When the third transition state in the aqueous cleavage of the Ge-Si bond of Ge(SiH3)2(OH)-SiH3 (a cluster model of SiGe) by OH⁻ with N(CH3)4⁺ (3 further explicit waters, etchant at 1 mol/L, its parts already together, associative path; at this point: H transfer) is calculated with B3LYP-D4/C-PCM, the Ge-Si distance (bond to the leaving group) is 4.126 Å and the magnitude of the imaginary frequency is 1164 cm-1. When a Ga vacancy near the interface of pseudomorphic Al0.5Ga0.5N on GaN(0001) (6.2 Å into the GaN from interface 1, the Ga face, (0001), of GaN against Al0.5Ga0.5N, at a site bonded to 4 N) is calculated with r2SCAN (remark: one site in one model; the same calculation in HSE06 missed its lab check), the effective correlation energy U (charge -1) is 0.41 eV and the effective correlation energy U (charge -2) is 0.42 eV. When the Ca_Al–Cu_i pair in alpha-aluminum oxide (R-3c) (spin-1 center in the +2 charge state, symmetry close to C1) is calculated with HSE06, the net spin on all the Al atoms is -0.01 electrons, the net spin on all the Ca atoms is 0.00 electrons, the net spin on all the Cu atoms is 1.00 electrons and the net spin on all the O atoms is 1.01 electrons. We ran r2SCAN on a freestanding 0.65 nm (11-20) film of molybdenum phosphide (MoP) (P-6m2) (4 layers of atoms, upper face decorated with ordered oxygen adatoms (5.6 nm⁻²), J ∥ [1-100], T = 300 K) (remark: not checked against measurements; a lower magnetic state may have been missed; magnetic here, unlike the bulk, perhaps spuriously; functionals differ widely on its moments; very sensitive to the Fermi level; another spin state competes) and found that its ballistic conductance per width is 1.31 G₀/nm, its ballistic conductance per cross-sectional area is 0.157 ×10¹⁵ S/m², its ratio to the bulk's ballistic conductance per area is 0.264, its ratio to the bulk's conductivity (at the same constant relaxation time) is 0.0832, its share of the ballistic conductance in the majority spin channel is 52 % and its ratio to the clean film's ballistic conductance (along the same crystal direction) is 0.506.